| formula | space group | case | theory | remark | result | observed |
|---|---|---|---|---|---|---|
| Y3Rh2Pt | P4/mmm | - | MS-PBEl | doubtful | near-Fermi-level density of states (DOS, window half-width ≈ 0.2 eV) 0.414 states/eV per atom | - |
| Nb2S3Te | - | sheet, +0.8% uniaxial strain along a shortest lattice vector | DFT (r2SCAN) | - | near-Fermi-level density of states (DOS, window half-width ≈ 0.2 eV) 0.741 states/eV per atom; energy difference ΔE with respect to the unstrained lattice 0.417 meV/atom; 2D uniaxial stress σ (positive in tension) 0.632 N/m | - |
| ZrMo2C2 | Immm | - | SCAN+rVV10 | - | near-Fermi-level density of states (DOS, window half-width ≈ 0.2 eV) 0.546 states/eV per atom | - |
| Ba3Ag2P4 | C2/m | - | rev-vdW-DF2 | doubtful | near-Fermi-level density of states (DOS, window half-width ≈ 0.2 eV) 0.326 states/eV per atom | - |
| Pd4NiCuSn2 | Pmmm | +3% shear strain between [010] and [001] | optB88-vdW | - | near-Fermi-level density of states (DOS, window half-width ≈ 0.2 eV) 0.417 states/eV per atom | - |
| Sc4AgNi2Li | R-3m | - | DFT (LDA) | - | near-Fermi-level density of states (DOS, window half-width ≈ 0.2 eV) 0.741 states/eV per atom | - |
| Ag9Cu | P4/m | biaxial ε_∥ = +1.5%, (100) plane | DFT-PBEsol | - | near-Fermi-level density of states (DOS, window half-width ≈ 0.2 eV) 0.262 states/eV per atom; energy difference ΔE with respect to the unstrained lattice 1.941 meV/atom; ⟨σ_∥⟩ (tension positive) 1.349 GPa | - |
| Heusler MnCo2Ge | - | - | SCAN | - | near-Fermi-level density of states (DOS, window half-width ≈ 0.2 eV) 0.335 states/eV per atom; average band velocity magnitude at E_F 5.132 10⁵ m/s; spin polarization around the Fermi energy 79.25 %; maximum site-projected spin moment 3.218 μ_B | ordered moment = 3.61 μB (for Mn, spin moment, neutron scattering) |
| FePdAs | P4/nmm | on the lattice of FePdP | r²SCAN+SOC | - | near-Fermi-level density of states (DOS, window half-width ≈ 0.2 eV) 0.515 states/eV per atom; maximum site-projected spin moment 1.490 μ_B; maximum magnitude of the site-projected orbital moment 0.036 μ_B | - |
| PdCo2Pt5Ni2 | P2/m | - | hybrid DFT (HSE06) | - | near-Fermi-level density of states (DOS, window half-width ≈ 0.2 eV) 0.282 states/eV per atom; spin polarization around the Fermi energy -6.00 %; maximum site-projected spin moment 2.469 μ_B | - |
| TiAgAl3 | P3m1 | at 20 GPa | OFR2 | - | near-Fermi-level density of states (DOS, window half-width ≈ 0.2 eV) 0.544 states/eV per atom | - |
| MoCu | Pmma | constrained to the MoIr lattice | WC | - | near-Fermi-level density of states (DOS, window half-width ≈ 0.2 eV) 0.778 states/eV per atom; average band velocity magnitude at E_F 3.749 10⁵ m/s | - |
| Au2CuPbTe4 | I-42m | - | rev-vdW-DF2 | - | near-Fermi-level density of states (DOS, window half-width ≈ 0.2 eV) 0.527 states/eV per atom | - |
| BaMgSi | P63/mmc | - | hybrid DFT (HSE06) | - | near-Fermi-level density of states (DOS, window half-width ≈ 0.2 eV) 0.025 states/eV per atom | - |
| La3Zn4Si2 | P-62m | constrained to the Sc3Zn4Si2 lattice | HSEsol+SOC | - | near-Fermi-level density of states (DOS, window half-width ≈ 0.2 eV) 0.321 states/eV per atom | - |
| Ti3Pb | Cmcm | - | DFT (LDA) | - | near-Fermi-level density of states (DOS, window half-width ≈ 0.2 eV) 1.024 states/eV per atom | - |
| La3Fe2Ge2 | Immm | - | DFT-PBEsol | - | near-Fermi-level density of states (DOS, window half-width ≈ 0.2 eV) 0.885 states/eV per atom; G_VRH 29.08 GPa; Hill Young's modulus E_H 77.75 GPa; Poisson's ratio (Hill) 0.337; speed of sound (longitudinal, polycrystalline) 4.070 km s⁻¹; polycrystalline shear wave velocity 2.020 km s⁻¹ | - |
| V4N3 | R-3m | on the lattice of Ti4N3 | DFT-PBEsol | - | near-Fermi-level density of states (DOS, window half-width ≈ 0.2 eV) 0.674 states/eV per atom | - |
| AgNi2VS4 | P-42m | - | DFT (LDA) | doubtful: the smearing may have much effect on the result | near-Fermi-level density of states (DOS, window half-width ≈ 0.2 eV) 1.186 states/eV per atom; maximum site-projected spin moment 0.000 μ_B | - |
| TaNb4 | C2/m | - | r²SCAN+rVV10 | - | near-Fermi-level density of states (DOS, window half-width ≈ 0.2 eV) 1.405 states/eV per atom | - |
| SnPtS2Te2 | P2/m | -1.2% biaxial strain in the (001) plane | rev-vdW-DF2 | - | near-Fermi-level density of states (DOS, window half-width ≈ 0.2 eV) 0.244 states/eV per atom; energy difference ΔE with respect to the unstrained lattice 1.818 meV/atom; ⟨σ_∥⟩ (tension positive) -0.909 GPa | - |
| Mg4Pd3In | P4/mmm | ε_[001] = +1.2%, uniaxial | rSCAN | - | near-Fermi-level density of states (DOS, window half-width ≈ 0.2 eV) 0.314 states/eV per atom | - |
| PbSn2HgS4 | Cmmm | - | DFT (LDA) | - | near-Fermi-level density of states (DOS, window half-width ≈ 0.2 eV) 0.144 states/eV per atom | - |
| Ag7Ge | Fm-3m | +1% biaxial strain in the (001) plane | TPSS | - | near-Fermi-level density of states (DOS, window half-width ≈ 0.2 eV) 0.282 states/eV per atom | - |
| In3AsSb2 | Cm | uniaxial [010] strain of +1.6%, laterally clamped | SG4 | - | near-Fermi-level density of states (DOS, window half-width ≈ 0.2 eV) 0.403 states/eV per atom | - |
| InAu2Sb | P4/mmm | - | HSE03 | - | near-Fermi-level density of states (DOS, window half-width ≈ 0.2 eV) 0.337 states/eV per atom; average band velocity magnitude at E_F 11.71 10⁵ m/s | - |
| Ni3Cu2Ga | Cmmm | ε_[001] = +1%, uniaxial | DFT-PBEsol | - | near-Fermi-level density of states (DOS, window half-width ≈ 0.2 eV) 0.574 states/eV per atom; energy difference ΔE with respect to the unstrained lattice 0.285 meV/atom; uniaxial tensile stress (negative in compression) 0.687 GPa | - |
| SrMg2La | Fm-3m | - | DFT (LDA) | - | near-Fermi-level density of states (DOS, window half-width ≈ 0.2 eV) 1.097 states/eV per atom; average band velocity magnitude at E_F 2.972 10⁵ m/s | - |
| La2FeGaC | P4/mmm | constrained to the Sc2FeGaC lattice | DFT-PBEsol | - | near-Fermi-level density of states (DOS, window half-width ≈ 0.2 eV) 0.780 states/eV per atom; maximum site-projected spin moment 0.000 μ_B | - |
| PdNi2CoIn2 | Cmmm | constrained to the PdNi2AgIn2 lattice | vdW-DF-C09 | - | near-Fermi-level density of states (DOS, window half-width ≈ 0.2 eV) 1.248 states/eV per atom; spin polarization around the Fermi energy -64.11 %; maximum site-projected spin moment 2.089 μ_B | - |
| BaCa2Sn | Cmcm | biaxial ε_∥ = +0.8%, (001) plane | BEEF-vdW | - | near-Fermi-level density of states (DOS, window half-width ≈ 0.2 eV) 0.494 states/eV per atom | - |
| ordered Hf1.5Ti0.5Ru | Amm2 | - | DFT-PBEsol | - | near-Fermi-level density of states (DOS, window half-width ≈ 0.2 eV) 0.981 states/eV per atom | - |